formula & space group & system & functional & remark & result \\
\hline
trigonal ScPbIO6 & P312, No. 149 & neutral Sc_i center, supercell of 27 atoms & HSE06 & - & calculated largest energy gap near the Fermi level 1.089 eV; calculated E_LUMO − E_HOMO 1.067 eV; total spin magnetic moment of the cell 1 Bohr magnetons; maximum atom-resolved spin moment 0.145 Bohr magnetons \\
trigonal cesium rubidium zinc phosphide (CsRbZn2P2) & P-3m1, No. 164 & (11-20) surface plane, thickness t = 4.1 Å & PET-OMAD-S (machine-learned potential) & - & surface energy σ 0.4 J m-2 \\
monoclinic Ga5AlNP5 & Pm, No. 6 & neutral P_Ga center (site 1 of 5), 24-site supercell, all Δμ = 0 relative to the elemental phases & HSE06 & doubtful: it includes the strain energy of another functional's geometry & defect formation energy 2.9 eV \\
orthorhombic PbAt2 & Cmc2_1, No. 36 & - & r²SCAN+rVV10 & - & G_VRH 7.10 GPa; modulus of elasticity (Hill average) 18.45 GPa; Poisson's ratio (Voigt–Reuss–Hill average) 0.299 \\
tavorite-type LiCoSO4F & - & Mn_Co center (site 1 of 2), 1 in every 4 substituted & AM05 & doubtful: it includes the strain energy of another functional's geometry & substitution energy -1.9 eV \\
tetragonal La2Au2Al intermetallic & P4/mbm, No. 127 & - & HSE12s & - & DOS within ~0.4 eV of EF 0.607 states/eV per atom \\
tetragonal lanthanum indium telluride (La4InTe3) & I4/mmm, No. 139 & (100) surface plane, thickness t = 16.0 Å & r²SCAN & - & surface energy σ 0.5 J m-2 \\
rhombohedral Na2TiTeO6 & R-3, No. 148 & - & MACE-MPA-0 (machine-learned potential) & - & single-crystal elastic constant C44 9.17 GPa; Poisson's ratio (Voigt–Reuss–Hill average) 0.373; longitudinal wave velocity of the polycrystalline aggregate 6.406 km/s; S-wave velocity of the polycrystalline material 2.882 km/s; ΘD (elastic) 429.3 K \\
barium nickel silicide (BaNi2Si) & - & (100)-oriented film, ca. 10 Å thick, outermost barium exchanged for strontium & optB88-vdW & - & WF 3.4 eV \\
orthorhombic strontium zinc antimonide (Sr2ZnSb2) & Ibam, No. 72 & Te_Sb center, 1 in every 12 substituted & optB88-vdW & doubtful: it includes the strain energy of another functional's geometry & substitution energy -0.7 eV \\
rhombohedral cesium potassium gold arsenide (Cs3K2AuAs2) & R-3m, No. 166 & (11-20) surface plane, thickness t = 8.9 Å & HSE06 & - & electron affinity 1.9 eV \\
MnFe2CoNi2 & P4mm & (110) surface, 6.9 Å film & MEAM (force field) & - & surface energy σ 2.0 J m-2 \\
tetragonal palladium germanide (Pd8Ge) & I4/mmm, No. 139 & neutral Ge_Pd center (next to 2 Ge and 10 Pd), supercell of 27 atoms & HSE06 & - & DOS within ~0.4 eV of EF 0.617 states/eV per atom \\
rhombohedral CoSe (cobalt monoselenide) & R-3m, No. 166 & ultrathin sheet, 1-layer slab & rMS-RPBEl & doubtful: it includes the strain energy of another functional's geometry & enthalpy of formation -0.1 eV/atom \\
ZrTiB4 & P6/mmm & - & PBEsol+DMFT & - & calculated band-gap energy 0.0 eV \\
orthorhombic Au2Ag3 intermetallic & Immm, No. 71 & (001) surface plane, thickness t = 14.3 Å & r²SCAN & - & calculated band-gap energy 0.0 eV \\
HP-bismuth trioxide & - & Ge_Bi center (3-fold site), 1 in every 16 substituted & r²SCAN+D3(BJ) & - & total spin magnetic moment of the cell 1 Bohr magnetons; maximum atom-resolved spin moment 0.138 Bohr magnetons \\
Nb2C & P-3m1 & Sr substituting for Nb, 1 in 18 & r²SCAN-L & - & DOS within ~0.4 eV of EF 0.546 states/eV per atom \\
tetragonal barium lanthanum oxide (Ba4LaO5) & I4, No. 79 & - & r²SCAN+SOC & - & DOS within ~0.4 eV of EF 0.215 states/eV per atom \\
ZrIrP & P-62m & (10-10) surface, 22.1 Å film & HSE06 & - & calculated band-gap energy 0.0 eV \\
monoclinic Ag3Al intermetallic & C2/m, No. 12 & - & PBEsol+D3(BJ) & - & DOS within ~0.2 eV of EF 0.273 states/eV per atom \\
rhombohedral Pd (palladium) & R-3m, No. 166 & (0001) surface plane, thickness t = 13.6 Å & PBEsol & - & DOS within ~0.2 eV of EF 2.260 states/eV per atom \\
orthorhombic calcium lanthanum tantalum nitride (Ca2LaTaN4) & Pmn2_1, No. 31 & Si_N center (site 3 of 3), 1 in every 16 substituted & MS1 & - & calculated largest energy gap near the Fermi level 1.301 eV; calculated E_LUMO − E_HOMO 0.572 eV \\
NbNi3 intermetallic & - & (0001)-oriented film, ca. 13 Å thick, outermost niobium exchanged for titanium & HSE06 & - & DOS within ~0.2 eV of EF 0.175 states/eV per atom \\